DFT results

At the HSE06 level, LiFeF6 in R-3 (+3.6% shear strain between [0001] and [11-20]) shows a lowest Γ-point phonon frequency excluding acoustic modes (imaginary reported as negative) of 68.66 cm-1.
At the HSE06 level, Zn₄STe₃ in Amm2, orthorhombic shows an average volume per atom of 26.6 A^3/atom.
At the PBEsol level, BaSrZnMoO₆ in F4̄3m, cubic shows an effective mass of electrons of 1.47 m_e.
At the PBEsol level, Nb2TiAu2 in I4/mmm (on the lattice of Nb2VAu2) shows a phonon resistivity ρph perpendicular to c at T = 300 K of 26.80 uOhm cm, a phonon-limited resistivity along the c axis at 300 K of 58.23 uOhm cm, a total EPC strength λ of 0.572 and an electron mean free path at 300 K of 3.510 nm.
At the r2SCAN level, Ba₂TiPtO₆ in Fm3̄m, cubic (same cell size and shape as Ba₂ZrPtO₆) shows a calculated lowest direct band-gap energy E_dir of 0.970 eV.
At the PET-MAD-S 1.6 (machine-learned potential) level, Ti₄InGeC₂ in P6̄m2, hexagonal shows an average volume per atom of 14.2 A^3/atom.
At the PBEsol level, BaAuIn₂Ge in I4mm, tetragonal (remark: without LO-TO splitting) shows a maximum zone-center phonon frequency (no LO-TO splitting) of 189 cm-1.
At the r²SCAN+D3(BJ) level, MgCdZnTe₃ in Cm, monoclinic shows an average volume per atom of 31.8 A^3/atom.